Computed values

1. α-cristobalite SiO2(101) with 4.9 single silanols per nm², band of the O-H stretch of weakly hydrogen-bonded OH bonded to Si (one mode per cell) at the reacting site after the step O-H* + Ir(MeCp)(chd) → O-Ir(chd)* + MeCpH (chd = 1,3-cyclohexadiene), 1.6 nm² cell: PBEsol (remark: the product may have lower forms) mean length of the stretching bonds 0.977 Å
2. bare (110)-oriented Mo, band of the Mo-O stretch of O bonded to Mo (one mode per cell) at the reacting site after the step MoOCl4 → MoOCl3* + Cl*, cell area 1.1 nm²: r2SCAN+rVV10 (remark: the product may have lower forms) mean length of the stretching bonds 1.687 Å, Cartesian force constant between the bond's two atoms (along the bond) 42.7 eV/Å²
3. amorphous Si3N4 with 4.3 F and 4.3 NH per nm², band of the Si-F stretch of F bonded to Si (the higher in wavenumber of 2 such; one mode per cell), 1.2 nm² cell: rev-vdW-DF2 (remark: one small patch, and a learned potential made the glass) mean length of the stretching bonds 1.601 Å
4. (2×1)-reconstructed Si(001) with all other surface sites left bare, band of the Si-Cl stretch of Cl bonded to Si (one mode per cell) at the reacting site before the step Cl* + H* → HCl(g) (at neighbouring atoms of two dimers in one row (Si-Cl and Ge-H)), cell area 2.4 nm²: r2SCAN+rVV10 mean length of the stretching bonds 2.076 Å, Cartesian force constant between the bond's two atoms (along the bond) 13.5 eV/Å²
5. hydroxylated α-Al2O3(0001) slab bearing 15.3 bridging OH per square nanometer of surface, band of the O-H stretch of hydrogen-bonded OH bonded to two Al (one mode per cell) at the reacting site after the step O-H* + SiH3(NSi2H6) → O-SiH3* + disilazane, cell area 1.4 nm²: r2SCAN+rVV10 (remark: the product may have lower forms) mean length of the stretching bonds 0.960 Å, Cartesian force constant between the bond's two atoms (along the bond) 48.7 eV/Å², hydrogen-bond length from H to H 1.77 Å
6. adsorbate-free (-111) face of monoclinic-phase HfO2, band of the symmetric C-H stretch of CH3 bonded to Si (the lower in wavenumber of 2 such; one mode per cell) at the reacting site after the step SiMe3Cl → SiMe3* + Cl*, cell area 1.3 nm²: r2SCAN+rVV10 (remark: the product may have lower forms) mean length of the stretching bonds 1.101 Å, Cartesian force constant between the bond's two atoms (along the bond) 28.4 eV/Å²
7. Ru(0001) + 1/4 ML O (hcp hollows, 2×2), band of the antisymmetric C-H stretch of CH3 bonded to Ru (2 modes per cell) at the reacting site after the step Pt(MeCp)Me3 → Pt(MeCp)Me2* + Me*, cell area 1.0 nm²: rev-vdW-DF2 (remark: the product may have lower forms) mean length of the stretching bonds 1.102 Å